{"formula": "ordered FeSi0.25Ge0.75", "sg": "Im-3m", "xc": "RPA@r²SCAN", "FeSi–FeGe mixing energy (Pm-3m endmembers as reference) [meV per atom]": 11.79}
{"formula": "ordered FeSi0.75Ge0.25", "sg": "Im-3m", "xc": "SCAN", "FeSi–FeGe mixing energy (Pm-3m endmembers as reference) [meV per atom]": 31.87}